First-principles data

DFT (r2SCAN) gives orthorhombic Ba3MgZn (Cmcm, #63) a mean Bader basin volume (Ba) of 41.0 Å³, a mean Bader basin volume (Mg) of 47.5 Å³ and a mean Bader basin volume (Zn) of 46.9 Å³.
DFT (r2SCAN) predicts that hexagonal LuIrSn (P-62m, #189) has a mean Bader basin volume (Lu) of 14.2 Å³, a mean Bader basin volume (Ir) of 25.8 Å³ and a mean Bader basin volume (Sn) of 20.6 Å³.
DFT (r2SCAN) predicts that monoclinic BaGaAl (Cm, #8) has a mean Bader basin volume (Ba) of 30.1 Å³, a mean Bader basin volume (Ga) of 31.0 Å³ and a mean Bader basin volume (Al) of 23.1 Å³.
DFT (r2SCAN) gives tetragonal Sr5Pt2In (I4/mcm, #140) a mean Bader basin volume (Sr) of 23.5 Å³, a mean Bader basin volume (Pt) of 39.6 Å³ and a mean Bader basin volume (In) of 67.6 Å³.
DFT (r2SCAN) predicts that tetragonal Mn2NiAl (I-4m2, #119) has a mean Bader basin volume (Mn) of 13.2 Å³, a mean Bader basin volume (Ni) of 15.8 Å³ and a mean Bader basin volume (Al) of 8.5 Å³.
DFT (r2SCAN) gives cubic CaYPtCu (F-43m, #216) a mean Bader basin volume (Ca) of 12.9 Å³, a mean Bader basin volume (Y) of 15.8 Å³, a mean Bader basin volume (Pt) of 32.0 Å³ and a mean Bader basin volume (Cu) of 22.6 Å³.
DFT (r2SCAN) predicts that rhombohedral Sc4Cu2ZnGa (R-3m, #166) has a mean Bader basin volume (Sc) of 11.9 Å³, a mean Bader basin volume (Cu) of 22.6 Å³, a mean Bader basin volume (Zn) of 23.8 Å³ and a mean Bader basin volume (Ga) of 26.3 Å³.
DFT (r2SCAN) predicts that rhombohedral HfNb2Au6 (R-3m, #166) has a mean Bader basin volume (Hf) of 13.6 Å³, a mean Bader basin volume (Nb) of 14.5 Å³ and a mean Bader basin volume (Au) of 19.2 Å³.
DFT (r2SCAN) predicts that orthorhombic HfTa5W6 (Immm, #71) has a mean Bader basin volume (Hf) of 13.2 Å³, a mean Bader basin volume (Ta) of 14.9 Å³ and a mean Bader basin volume (W) of 19.4 Å³.
r2SCAN+rVV10 gives triclinic C14H9F3N3 (P-1, #2) a mean Bader basin volume (C) of 9.9 Å³, a mean Bader basin volume (H) of 6.4 Å³, a mean Bader basin volume (N) of 13.4 Å³ and a mean Bader basin volume (F) of 15.2 Å³.
r2SCAN+U predicts that trigonal Ba3Nb2MoO9 (P-3m1, #164) has a mean Bader basin volume (Ba) of 21.4 Å³, a mean Bader basin volume (Nb) of 9.4 Å³, a mean Bader basin volume (Mo) of 11.8 Å³ and a mean Bader basin volume (O) of 12.6 Å³.
DFT (r2SCAN) gives orthorhombic MnRhPtGa (Pmmm, #47) a mean Bader basin volume (Mn) of 9.9 Å³, a mean Bader basin volume (Rh) of 16.6 Å³, a mean Bader basin volume (Pt) of 19.1 Å³ and a mean Bader basin volume (Ga) of 11.3 Å³.